Relaxed structures from a DFT study of interstitial H at the As core of the 30° Shockley partial in AlAs (F-43m)

They can include metastable forms and reference structures, such as a clean host or a free molecule. Learned potentials proposed many of the starting structures, and made any amorphous part.

The defect in the dipole's cell (Al288As288H, charge -2, net moment 1 μB), relaxed in r2SCAN:
577
Lattice="21.4726 -19.6914 0.9582 20.3661 19.6914 -0.876 0 0 16.0645" pbc="T T T"
As 12.513 9.418 -0.38
Al 14.849 10.229 -0.256
Al 28.777 10.261 -0.313
As 17.217 6.139 -0.21
As 24.191 6.137 -0.177
Al 19.54 6.952 -0.176
Al 26.502 6.958 -0.232
As 19.518 9.412 -0.187
As 26.472 9.414 -0.233
Al 21.839 10.231 -0.181
As 14.875 12.693 -0.228
Al 17.209 13.509 -0.151
Al 24.165 13.516 -0.173
Al 24.258 3.68 -0.123
As 21.845 12.69 -0.142
As 17.269 15.968 -0.059
As 24.199 15.974 -0.091
Al 15.138 0.403 0.013
Al 19.603 16.804 -0.033
As 12.858 -0.437 0.058
Al 26.906 -2.862 0.219
Al 12.964 -2.889 0.251
As 29.341 -6.953 0.38
Al 10.719 -6.191 0.44
As 10.688 -3.755 0.416
As 31.689 -3.598 0.368
Al 31.669 -6.084 0.471
As 8.402 -6.991 0.597
Al 6.151 -2.879 0.728
Al 34.044 -2.82 0.827
H 9.28 -0.572 0.8
As 6.275 -0.413 0.906
Al 3.999 0.423 0.96
As 41.243 -0.425 1.085
Al 38.956 0.412 1.14
As 34.206 -0.376 1.228
As 4.247 2.881 1.215
Al 6.615 3.666 1.291
As 6.659 6.138 1.382
Al 34.543 3.749 1.478
As 34.587 6.197 1.513
Al 9.005 6.928 1.547
As 32.234 3.022 1.634
Al 11.346 10.264 1.605
As 11.427 2.818 1.668
As 13.704 6.136 1.704
Al 29.956 7.018 1.656
As 29.939 9.461 1.675
Al 13.752 3.67 1.777
Al 27.723 3.688 1.826
As 20.71 6.135 1.839
As 27.664 6.148 1.769
Al 16.035 6.951 1.785
Al 23.026 6.951 1.83
As 16.023 9.414 1.764
As 22.995 9.407 1.823
Al 18.351 10.23 1.819
Al 25.311 10.225 1.784
As 25.299 12.677 1.822
As 30.077 -0.43 1.915
As 18.461 2.862 1.882
As 25.421 2.861 1.89
Al 20.775 3.677 1.896
As 18.368 12.691 1.857
Al 20.694 13.514 1.876
Al 23.071 16.811 1.941
As 16.303 -0.415 2.045
As 23.257 -0.421 2.032
Al 18.601 0.406 2.023
Al 25.561 0.404 2
As 20.745 15.973 1.964
Al 11.766 0.4 2.075
As 18.751 -16.816 2.212
Al 21.07 -15.987 2.178
Al 21.139 -6.148 2.245
As 21.081 -3.691 2.172
Al 16.425 -2.87 2.183
Al 23.396 -2.876 2.177
As 21.142 -13.525 2.25
Al 16.528 -12.688 2.307
Al 23.468 -12.707 2.262
As 16.533 -10.234 2.327
As 23.491 -10.245 2.283
Al 18.846 -9.42 2.283
Al 25.821 -9.435 2.329
As 18.824 -6.964 2.26
As 25.812 -6.972 2.294
Al 14.177 -6.156 2.326
As 14.129 -3.702 2.26
As 28.096 -3.691 2.267
Al 30.418 -2.831 2.304
As 9.562 -0.605 2.298
Al 32.208 0.67 2.301
Al 11.893 -9.432 2.44
As 11.873 -6.986 2.444
Al 28.14 -6.15 2.364
As 30.496 -10.279 2.465
As 32.838 -6.946 2.511
Al 9.567 -3.041 2.486
Al 7.244 -6.199 2.629
Al 35.182 -6.159 2.728
As 7.244 -3.76 2.709
As 35.237 -3.698 2.817
Al 37.592 -2.887 2.915
As 2.844 -0.414 2.961
Al 0.554 0.417 3.027
Al 7.429 0.416 2.961
As 37.805 -0.433 3.126
Al 35.508 0.371 3.221
As 7.797 2.845 3.32
As 35.661 2.852 3.445
Al 33.43 7.009 3.534
Al 10.183 3.59 3.617
As 10.177 6.08 3.588
As 12.513 9.418 3.637
Al 31.142 3.83 3.674
As 31.102 6.262 3.661
Al 12.508 6.937 3.69
Al 28.781 10.252 3.704
As 14.955 2.858 3.821
As 28.887 2.862 3.822
As 17.216 6.138 3.807
As 24.192 6.137 3.837
Al 19.54 6.951 3.841
Al 26.503 6.963 3.782
As 19.518 9.411 3.829
As 26.472 9.417 3.783
Al 14.847 10.233 3.761
Al 21.839 10.23 3.836
As 14.869 12.701 3.79
Al 24.165 13.513 3.849
As 21.948 2.858 3.914
Al 17.277 3.678 3.873
Al 24.254 3.679 3.891
As 21.846 12.689 3.875
Al 17.205 13.512 3.868
As 24.204 15.972 3.928
As 19.786 -0.417 4.036
As 26.69 -0.421 4.04
Al 15.143 0.405 4.049
Al 22.085 0.402 4.024
Al 28.992 0.384 3.96
As 17.261 15.972 3.965
Al 19.596 16.806 3.986
As 12.858 -0.435 4.127
As 22.221 -16.811 4.176
Al 17.597 -15.995 4.234
Al 24.559 -15.989 4.188
As 17.6 -3.692 4.193
As 24.577 -3.698 4.207
Al 19.905 -2.872 4.166
Al 26.897 -2.869 4.242
As 17.669 -13.53 4.3
As 24.629 -13.524 4.27
Al 19.985 -12.707 4.265
Al 26.968 -12.719 4.34
As 20.003 -10.245 4.288
As 26.997 -10.248 4.35
Al 15.372 -9.42 4.343
Al 22.324 -9.428 4.288
As 15.349 -6.969 4.324
As 22.308 -6.968 4.262
Al 24.632 -6.157 4.288
Al 17.656 -6.147 4.265
Al 12.973 -2.894 4.274
As 13.063 -10.24 4.427
As 29.344 -6.95 4.396
As 31.702 -3.59 4.38
Al 29.333 -9.43 4.451
Al 10.721 -6.198 4.481
Al 31.673 -6.08 4.485
As 10.698 -3.756 4.506
As 8.403 -6.996 4.619
Al 6.159 -2.89 4.762
Al 34.079 -2.852 4.83
As 6.291 -0.428 4.946
Al 32.274 0.67 4.889
Al 4.011 0.42 4.982
As 41.219 -0.42 5.101
Al 38.921 0.411 5.169
As 4.248 2.879 5.234
As 34.408 -0.444 5.263
Al 6.61 3.672 5.324
As 6.659 6.142 5.399
Al 34.565 3.755 5.474
As 34.594 6.201 5.52
Al 9.005 6.927 5.569
Al 11.345 10.264 5.622
As 11.415 2.804 5.685
As 32.276 3 5.653
As 13.701 6.127 5.722
Al 29.95 7.022 5.689
As 29.939 9.462 5.701
Al 13.743 3.657 5.798
Al 27.714 3.69 5.815
As 27.66 6.149 5.783
Al 16.031 6.947 5.801
Al 23.028 6.952 5.846
As 16.021 9.411 5.778
As 22.996 9.408 5.84
Al 18.35 10.227 5.835
Al 25.312 10.226 5.803
As 25.303 12.677 5.843
As 18.466 2.863 5.898
As 25.413 2.86 5.902
Al 20.78 3.678 5.913
As 20.712 6.136 5.855
As 18.367 12.687 5.871
Al 20.692 13.512 5.891
As 30.271 -0.364 5.96
Al 18.627 0.408 6.032
Al 25.529 0.403 6.027
As 20.744 15.971 5.976
Al 23.068 16.81 5.958
As 16.34 -0.42 6.052
As 23.235 -0.425 6.053
Al 11.651 0.372 6.118
As 18.742 -16.816 6.228
Al 21.065 -15.988 6.194
As 21.077 -3.693 6.188
Al 16.436 -2.876 6.197
Al 23.391 -2.878 6.194
As 21.14 -13.525 6.266
Al 16.533 -12.685 6.32
Al 23.467 -12.706 6.279
As 16.534 -10.232 6.342
As 23.493 -10.242 6.299
Al 18.846 -9.419 6.298
Al 25.824 -9.431 6.348
As 18.822 -6.963 6.276
As 25.82 -6.965 6.312
Al 14.186 -6.165 6.339
Al 21.137 -6.149 6.261
As 14.145 -3.713 6.274
As 28.121 -3.669 6.281
Al 30.448 -2.795 6.317
Al 28.15 -6.135 6.38
As 30.496 -10.281 6.482
Al 11.901 -9.458 6.452
As 11.894 -7.024 6.454
As 32.835 -6.946 6.528
Al 9.559 -2.972 6.566
Al 7.248 -6.193 6.653
As 7.249 -3.756 6.743
Al 35.178 -6.159 6.753
As 35.223 -3.697 6.857
Al 37.575 -2.879 6.939
As 9.588 -0.592 6.864
As 2.838 -0.416 6.969
Al 0.555 0.419 7.03
Al 7.426 0.397 7.009
As 37.755 -0.419 7.172
Al 35.458 0.436 7.302
As 7.786 2.839 7.337
As 35.658 2.895 7.472
Al 10.174 3.578 7.636
As 10.176 6.073 7.606
Al 33.432 6.99 7.55
Al 31.118 3.761 7.666
As 31.112 6.209 7.668
Al 12.504 6.935 7.706
As 12.511 9.416 7.653
Al 28.775 10.254 7.723
As 14.964 2.854 7.834
As 28.851 2.884 7.829
As 17.218 6.14 7.822
Al 26.502 6.955 7.801
As 19.517 9.412 7.845
As 26.471 9.409 7.8
Al 14.847 10.227 7.776
As 14.873 12.692 7.804
Al 29.023 0.434 7.912
As 21.951 2.858 7.933
Al 17.278 3.681 7.887
Al 24.259 3.679 7.909
As 24.19 6.136 7.855
Al 19.541 6.953 7.857
Al 21.839 10.231 7.853
As 21.843 12.689 7.892
Al 17.207 13.508 7.881
Al 24.162 13.516 7.865
As 24.195 15.972 7.947
As 26.723 -0.413 8.028
As 17.265 15.967 7.972
Al 19.598 16.804 7.998
As 12.932 -0.445 8.094
As 19.783 -0.417 8.061
Al 15.189 0.399 8.052
Al 22.081 0.402 8.05
As 22.219 -16.81 8.191
Al 24.558 -15.989 8.208
As 17.602 -3.694 8.213
As 24.582 -3.692 8.221
Al 19.905 -2.873 8.185
Al 17.603 -15.986 8.255
As 17.669 -13.523 8.317
As 24.628 -13.525 8.285
Al 19.985 -12.703 8.282
As 20.004 -10.241 8.304
Al 22.325 -9.425 8.303
As 15.349 -6.974 8.344
As 22.31 -6.965 8.277
Al 24.634 -6.152 8.303
Al 17.655 -6.149 8.284
Al 12.981 -2.901 8.285
Al 26.905 -2.863 8.251
Al 26.97 -12.727 8.363
As 13.063 -10.256 8.448
As 26.997 -10.254 8.368
Al 15.369 -9.427 8.36
As 29.34 -6.953 8.413
As 31.689 -3.598 8.4
Al 29.331 -9.432 8.467
Al 10.745 -6.258 8.49
Al 31.669 -6.084 8.504
As 10.741 -3.85 8.496
As 8.407 -7.001 8.637
Al 6.143 -2.864 8.781
Al 34.044 -2.82 8.859
As 6.227 -0.407 8.99
Al 3.967 0.421 9.013
As 41.235 -0.424 9.105
Al 38.951 0.413 9.165
As 34.207 -0.376 9.259
As 4.239 2.879 9.255
Al 6.615 3.647 9.35
As 6.659 6.125 9.422
Al 34.543 3.749 9.511
As 34.586 6.196 9.547
Al 9.003 6.923 9.584
Al 11.344 10.262 9.638
As 11.431 2.799 9.696
As 32.234 3.021 9.667
As 13.705 6.13 9.735
Al 29.955 7.012 9.689
As 29.941 9.453 9.709
Al 13.748 3.661 9.809
As 27.663 6.144 9.802
Al 16.033 6.949 9.817
As 16.021 9.412 9.796
Al 25.312 10.228 9.817
As 30.077 -0.43 9.948
As 18.465 2.864 9.913
As 25.42 2.859 9.923
Al 20.778 3.679 9.928
Al 27.722 3.685 9.859
As 20.712 6.136 9.871
Al 23.027 6.953 9.863
As 22.997 9.409 9.856
Al 18.349 10.228 9.852
As 18.364 12.689 9.89
As 25.306 12.679 9.855
Al 20.688 13.512 9.908
As 9.527 -0.614 10.008
Al 25.56 0.403 10.033
As 20.734 15.97 9.996
Al 23.057 16.809 9.974
As 16.339 -0.418 10.082
As 23.256 -0.421 10.067
Al 11.713 0.354 10.065
Al 18.623 0.409 10.059
As 18.748 -16.815 10.244
Al 21.067 -15.985 10.21
As 21.08 -3.691 10.206
Al 16.437 -2.874 10.216
Al 23.395 -2.876 10.21
As 21.14 -13.524 10.282
Al 16.527 -12.688 10.34
Al 23.466 -12.706 10.294
As 23.49 -10.244 10.315
Al 18.845 -9.419 10.316
As 18.823 -6.963 10.294
As 25.811 -6.973 10.328
Al 21.138 -6.148 10.278
As 14.148 -3.711 10.293
As 28.096 -3.69 10.3
Al 30.418 -2.831 10.336
Al 32.209 0.669 10.334
As 16.532 -10.234 10.362
Al 25.821 -9.436 10.364
Al 14.186 -6.163 10.358
Al 28.139 -6.15 10.397
As 30.495 -10.283 10.498
Al 11.904 -9.468 10.476
As 11.9 -7.037 10.486
As 32.837 -6.947 10.543
Al 9.576 -2.972 10.488
Al 7.25 -6.183 10.664
As 7.259 -3.746 10.747
Al 35.181 -6.16 10.76
As 35.235 -3.698 10.849
Al 37.59 -2.887 10.947
As 2.794 -0.418 10.993
Al 7.547 0.337 11.026
Al 0.521 0.421 11.058
As 37.806 -0.432 11.157
Al 35.509 0.371 11.254
As 7.816 2.803 11.357
As 35.66 2.853 11.479
Al 10.187 3.575 11.646
As 10.181 6.071 11.619
Al 33.432 7.004 11.574
Al 31.142 3.828 11.707
As 31.103 6.26 11.695
Al 12.507 6.936 11.719
As 12.513 9.417 11.669
Al 28.781 10.252 11.734
As 14.96 2.857 11.849
As 17.218 6.138 11.838
Al 26.503 6.962 11.814
As 26.473 9.415 11.814
Al 14.846 10.233 11.793
As 14.868 12.7 11.822
As 21.948 2.859 11.947
As 28.887 2.861 11.856
Al 17.277 3.678 11.903
Al 24.254 3.679 11.923
As 24.192 6.137 11.869
Al 19.54 6.952 11.873
As 19.517 9.41 11.861
Al 21.839 10.23 11.868
As 21.844 12.688 11.905
Al 17.203 13.512 11.9
Al 24.162 13.515 11.876
Al 28.992 0.383 11.993
As 17.257 15.972 11.998
As 24.197 15.97 11.955
Al 19.592 16.806 12.019
As 12.873 -0.435 12.117
As 19.788 -0.416 12.08
As 26.69 -0.421 12.074
Al 15.146 0.401 12.062
Al 22.086 0.402 12.062
As 22.213 -16.809 12.21
Al 24.553 -15.985 12.223
As 17.602 -3.691 12.233
As 24.576 -3.697 12.241
Al 19.906 -2.871 12.203
Al 17.595 -15.995 12.267
As 17.668 -13.53 12.333
As 24.626 -13.521 12.302
Al 19.984 -12.706 12.298
As 20.002 -10.244 12.321
Al 22.323 -9.428 12.32
As 22.307 -6.968 12.295
Al 24.631 -6.156 12.321
Al 17.657 -6.146 12.302
Al 12.969 -2.889 12.291
Al 26.896 -2.869 12.275
Al 26.97 -12.726 12.376
As 26.997 -10.253 12.383
Al 15.372 -9.419 12.379
As 15.351 -6.968 12.364
As 29.344 -6.951 12.428
As 31.702 -3.59 12.412
As 13.067 -10.246 12.475
Al 29.332 -9.432 12.483
Al 10.732 -6.214 12.491
Al 31.673 -6.081 12.518
As 10.714 -3.79 12.486
As 8.408 -6.998 12.647
Al 6.147 -2.871 12.785
Al 34.08 -2.852 12.863
Al 32.276 0.669 12.922
As 6.217 -0.414 12.962
Al 3.963 0.426 13.001
As 41.21 -0.42 13.141
Al 38.915 0.41 13.206
As 34.411 -0.444 13.296
As 4.244 2.88 13.264
Al 6.623 3.644 13.347
As 6.662 6.123 13.431
Al 34.565 3.754 13.509
As 34.594 6.2 13.56
Al 9.005 6.921 13.595
As 11.433 2.805 13.713
As 32.276 3 13.687
Al 29.951 7.025 13.721
As 29.939 9.464 13.732
Al 11.344 10.262 13.653
Al 13.747 3.663 13.825
Al 27.714 3.691 13.848
As 13.705 6.132 13.751
As 27.66 6.15 13.815
Al 16.033 6.95 13.832
As 16.023 9.413 13.81
Al 25.313 10.229 13.833
As 9.456 -0.567 13.937
As 18.464 2.863 13.93
As 25.413 2.861 13.935
Al 20.777 3.677 13.946
As 20.712 6.135 13.887
Al 23.028 6.952 13.878
As 22.997 9.409 13.872
Al 18.351 10.228 13.866
As 18.368 12.688 13.903
As 25.305 12.681 13.869
Al 20.692 13.512 13.922
As 30.272 -0.364 13.992
As 20.743 15.971 14.008
Al 23.067 16.81 13.984
As 16.319 -0.416 14.089
As 23.235 -0.424 14.089
Al 11.638 0.354 14.091
Al 18.612 0.407 14.071
Al 25.529 0.404 14.061
Al 21.061 -15.987 14.227
As 21.077 -3.692 14.224
Al 16.427 -2.871 14.231
Al 23.391 -2.878 14.228
As 18.739 -16.817 14.262
As 21.139 -13.524 14.299
Al 23.466 -12.704 14.311
As 23.493 -10.241 14.331
Al 18.846 -9.418 14.333
As 18.822 -6.962 14.312
As 25.82 -6.964 14.343
Al 21.137 -6.149 14.295
As 14.133 -3.701 14.307
As 28.121 -3.669 14.313
Al 30.449 -2.795 14.349
Al 16.533 -12.685 14.355
As 16.534 -10.231 14.379
Al 25.824 -9.43 14.378
Al 14.18 -6.154 14.373
Al 28.15 -6.135 14.411
As 30.496 -10.285 14.513
Al 11.897 -9.445 14.493
As 11.886 -7.006 14.494
Al 9.546 -2.893 14.474
As 32.835 -6.947 14.56
Al 7.249 -6.182 14.673
Al 35.178 -6.159 14.786
As 7.257 -3.745 14.756
As 35.223 -3.697 14.89
Al 37.575 -2.88 14.974
As 2.83 -0.416 15.009
Al 7.507 0.368 14.966
Al 0.55 0.419 15.071
As 37.756 -0.42 15.211
Al 35.459 0.434 15.338
As 7.805 2.819 15.371
As 35.659 2.892 15.506
Al 10.18 3.583 15.648
As 10.18 6.076 15.637
Al 33.43 6.999 15.586
Al 31.119 3.763 15.699
As 31.112 6.212 15.701
Al 12.507 6.938 15.734
Al 29.025 0.435 15.944
As 14.957 2.859 15.866
As 28.852 2.885 15.861
Al 17.276 3.679 15.919
As 21.95 2.858 15.965
As 19.774 -0.417 16.096
As 26.725 -0.412 16.061
Al 22.074 0.402 16.084
As 22.219 -16.809 16.222
Al 24.558 -15.987 16.232
As 17.595 -3.691 16.247
Al 19.9 -2.872 16.219
Al 17.603 -15.987 16.289
As 24.628 -13.523 16.317
Al 19.986 -12.704 16.315
As 20.006 -10.242 16.337
Al 22.326 -9.426 16.336
As 22.312 -6.966 16.31
Al 24.635 -6.152 16.335
Al 17.652 -6.147 16.318
As 24.584 -3.692 16.253
As 17.67 -13.524 16.351
Al 26.97 -12.726 16.384
As 26.997 -10.253 16.397
Al 15.367 -9.421 16.394
As 15.344 -6.967 16.378
As 13.058 -10.244 16.487
Al 29.331 -9.433 16.496
